1. L11 PtCu (space group R-3m): LDA mean Fermi velocity ⟨vF⟩ 7.495 10⁵ m/s